Computed values

Task: estimate the r2SCAN result for MoZnAl$_{2}$ in I4/mmm, tetragonal.
Answer: absolute value of eQV_zz/h at the zinc nucleus 22.3 MHz, maximum zinc nuclear quadrupole resonance (NQR) frequency 6.70 MHz, V$_{zz}$(Al) -1.33 ×10²¹ V/m², Al quadrupolar asymmetry parameter η$_{Q}$ 0.00, absolute value of eQV_zz/h at the aluminum nucleus 4.70 MHz and maximum aluminum nuclear quadrupole resonance (NQR) frequency 1.41 MHz